Simulation summary

compound; symmetry; system; method; remark; result
A-lanthanum sesquioxide; -; zirconium incorporated on the lanthanum sublattice (Zr_La), charge 0, spin 1/2, about Cs symmetry, nucleus: La with 7 O at 2.37 to 2.95 Å, 3.57 Å from the atom with the most spin, mean of 2 alike; DD-PBE0 on HSE06 geometries; this charge is never the stable one; net spin on the atom (in its Voronoi cell) 0.066 electrons
diamond cubic Si; Fd-3m; Au on Si's site next to Sb on Si's site, charge +1, spin 1/2, about Cs symmetry, nucleus: Si with 4 Si at 2.35 to 2.37 Å, 6.07 Å from the atom with the most spin, mean of 2 alike; r2SCAN on HSE06 geometries; the ground state is unsure; net spin on the atom (in its Voronoi cell) 0.033 electrons
beta-trisilicon tetranitride; -; selenium incorporated on the nitrogen sublattice (Se_N), charge +2, spin 1/2, on the N site with 3 Si at a mean 1.73 Å, about C3h symmetry, nucleus: Si with 4 N at 1.72 to 1.74 Å, 4.4 Å from the atom with the most spin, mean of 6 alike; r2SCAN on HSE06 geometries; -; net spin on the atom (in its Voronoi cell) 0.000 electrons
wurtzite AlN; P63mc; Zn on Al's site next to a vacancy of N, charge +1, spin 1/2, about Cs symmetry, nucleus: Al with 4 N at 1.87 to 1.92 Å, 2.99 Å from the atom with the most spin, mean of 2 alike; DD-PBE0 on HSE06 geometries; -; net spin on the atom (in its Voronoi cell) 0.004 electrons
monoclinic gallium sesquioxide; -; selenium incorporated on the oxygen sublattice (Se_O), charge +3, spin 1/2, on the O site with 3 Ga at a mean 1.91 Å, about C1 symmetry, nucleus: Se with 1 O at 1.78 Å and 3 Ga at 2.51 to 2.89 Å, part of the defect and with the most spin; PBEsol on HSE06 geometries; this charge is never the stable one; net spin on the atom (in its Voronoi cell) 0.500 electrons
α-quartz silicon(IV) oxide; P3_221, #154; sulfur–gallium defect pair (S_O–Ga_Si), charge +2, spin 1/2, about C1 symmetry, nucleus: S with 1 O at 1.58 Å and 1 Si at 2.35 Å, part of the defect and with the most spin; PBEsol on HSE06 geometries; -; net spin on the atom (in its Voronoi cell) 0.657 electrons
α-Al2O3; R-3c; Se on O's site, charge +1, spin 1/2, about C2 symmetry, nucleus: Se with 4 Al at 2.18 to 2.33 Å, part of the defect and with the most spin; PBEsol on HSE06 geometries; this charge is never the stable one; net spin on the atom (in its Voronoi cell) 0.529 electrons
HfZrO4 (hafnium zirconate); Pc, #7; tungsten–carbon defect pair (W_Hf–C_O), polar orthorhombic phase, Hf and Zr in alternate (001) planes, charge +1, spin 1/2, on the O site with 2 Hf and 1 Zr at a mean 2.11 Å, about C1 symmetry, nucleus: Zr with 6 O at 2.03 to 2.26 Å and 1 C at 2.36 Å, 2.36 Å from the atom with the most spin; PBEsol on HSE06 geometries; this charge is never the stable one; net spin on the atom (in its Voronoi cell) -0.001 electrons
m-zirconium(IV) oxide; -; lanthanum–germanium defect pair (La_Zr–Ge_Zr), charge 0, spin 1/2, about C1 symmetry, nucleus: La with 7 O at 2.24 to 2.52 Å, part of the defect, 4.46 Å from the atom with the most spin; r2SCAN on HSE06 geometries; a lower, rearranged state exists; net spin on the atom (in its Voronoi cell) 0.010 electrons
4H-carborundum; P6_3mc, #186; fluorine–phosphorus defect pair (F_i–P_Si), 4H polytype, charge +1, spin 1/2, on the quasi-cubic site of Si, about C1 symmetry, nucleus: P with 4 C at 1.77 to 1.84 Å, part of the defect, 1.77 Å from the atom with the most spin; DD-PBE0 on HSE06 geometries; this charge is never the stable one; net spin on the atom (in its Voronoi cell) 0.012 electrons
rutile titanium(IV) oxide; P4_2/mnm, #136; vanadium incorporated on the titanium sublattice, charge -1, spin 1, about D2h symmetry, nucleus: Ti with 6 O at 1.92 to 2.02 Å, 3.54 Å from the atom with the most spin, mean of 4 alike; hybrid DFT (HSE06); -; "net spin on the atom (in its Voronoi cell) 0.012 electrons; net s spin on the atom (in its PAW sphere) 0.001 electrons; net p spin on the atom (in its PAW sphere) 0.001 electrons; net d spin on the atom (in its PAW sphere) 0.012 electrons"
zircon-type hafnium(IV) silicate; -; yttrium–silicon defect pair (Y_Hf–Si_Hf), charge 0, spin 1/2, about Cs symmetry, nucleus: Hf with 8 O at 2.11 to 2.29 Å, 4.64 Å from the atom with the most spin; PBEsol on HSE06 geometries; a lower, rearranged state exists; net spin on the atom (in its Voronoi cell) -0.001 electrons
zincblende gallium monophosphide; F-43m, #216; vacancy–oxygen defect pair (V_Ga–O_P), charge 0, spin 1, about C3v symmetry, nucleus: Ga with 4 P at 2.36 to 2.37 Å, 4.6 Å from the atom with the most spin, mean of 6 alike; PBEsol on HSE06 geometries; -; net spin on the atom (in its Voronoi cell) 0.000 electrons
monoclinic hafnium(IV) oxide; -; tin–carbon defect pair (Sn_Hf–C_O), charge +1, spin 1/2, on the O site with 3 Hf at a mean 2.08 Å, about C1 symmetry, nucleus: C with 1 O at 1.41 Å, 1 Sn at 2.14 Å and 2 Hf at 2.31 to 2.33 Å, part of the defect and with the most spin; r2SCAN on HSE06 geometries; this charge is never the stable one; net spin on the atom (in its Voronoi cell) 0.683 electrons
diamond-cubic germanium; Fd-3m, #227; substitutional platinum impurity (Pt_Ge), at the measured lattice, charge +1, spin 1/2, about C3v symmetry, nucleus: Ge with 1 Pt at 2.41 Å and 3 Ge at 2.46 Å, 2.41 Å from the atom with the most spin; DD-PBE0 on HSE06 geometries; sensitive to the k-mesh; net spin on the atom (in its Voronoi cell) 0.173 electrons
sinoite (disilicon dinitride oxide); -; nitrogen–carbon defect pair (N_O–C_N), charge +1, spin 1/2, about C1 symmetry, nucleus: Si with 4 N at 1.69 to 1.87 Å, 1.87 Å from the atom with the most spin; r2SCAN on HSE06 geometries; -; net spin on the atom (in its Voronoi cell) 0.002 electrons
zincblende boron nitride; -; vanadium incorporated on the boron sublattice, charge 0, spin 1, about Td symmetry, nucleus: V with 4 N at 1.83 Å, part of the defect and with the most spin; DD-PBE0 on HSE06 geometries; -; net spin on the atom (in its Voronoi cell) 1.787 electrons
rutile tin(IV) oxide; P4_2/mnm, #136; technetium incorporated on the tin sublattice (Tc_Sn), charge +2, spin 1/2, about D2h symmetry, nucleus: Sn with 6 O at 2.04 to 2.17 Å, 3.76 Å from the atom with the most spin, mean of 4 alike; hybrid DFT (HSE06); -; "net spin on the atom (in its Voronoi cell) 0.003 electrons; net s spin on the atom (in its PAW sphere) 0.001 electrons; net p spin on the atom (in its PAW sphere) 0.002 electrons; net d spin on the atom (in its PAW sphere) 0.002 electrons"
wurtzite gallium mononitride; P6_3mc, #186; scandium–boron defect pair (Sc_Ga–B_Ga), charge +1, spin 1/2, about Cs symmetry, nucleus: Sc with 4 N at 2.05 to 2.16 Å, part of the defect, 3.17 Å from the atom with the most spin; hybrid DFT (HSE06); -; "net spin on the atom (in its Voronoi cell) -0.001 electrons; net d spin on the atom (in its PAW sphere) -0.001 electrons"
cubic indium monophosphide; F-43m, #216; manganese incorporated on the indium sublattice (Mn_In), charge -1, spin 5/2, about Td symmetry, nucleus: P with 4 In at 2.55 to 2.57 Å, 4.89 Å from the atom with the most spin, mean of 12 alike; hybrid DFT (HSE06); -; net spin on the atom (in its Voronoi cell) 0.001 electrons
ZB gallium monoarsenide; -; iridium incorporated on the gallium sublattice (Ir_Ga), charge +1, spin 1/2, about C3v symmetry, nucleus: Ga with 4 As at 2.45 to 2.46 Å, 7.97 Å from the atom with the most spin, mean of 3 alike; PBEsol on HSE06 geometries; sensitive to the k-mesh; net spin on the atom (in its Voronoi cell) 0.006 electrons
cubic yttrium sesquioxide; Ia-3, #206; aluminum incorporated on the yttrium sublattice (Al_Y), charge +1, spin 1/2, on the Y site with 6 O at a mean 2.28 Å, about C1 symmetry, nucleus: Y with 6 O at 2.23 to 2.39 Å, 2.23 Å from the atom with the most spin; PBEsol on HSE06 geometries; -; net spin on the atom (in its Voronoi cell) -0.011 electrons
C (carbon); Fd-3m, #227; carbon–aluminum defect pair (C_i–Al_C), charge -2, spin 1/2, about Cs symmetry, nucleus: C with 3 C at 1.32 to 1.40 Å, part of the defect and with the most spin; r2SCAN on HSE06 geometries; -; net spin on the atom (in its Voronoi cell) 0.657 electrons
zircon-type ZrSiO4; -; hydrogen–phosphorus defect pair (H_i–P_Si), charge -1, spin 1/2, about C1 symmetry, nucleus: Zr with 8 O at 2.20 to 2.36 Å, with the most spin; hybrid DFT (HSE06); this charge is never the stable one; "net spin on the atom (in its Voronoi cell) 0.730 electrons; net s spin on the atom (in its PAW sphere) 0.064 electrons; net p spin on the atom (in its PAW sphere) -0.003 electrons; net d spin on the atom (in its PAW sphere) 0.575 electrons"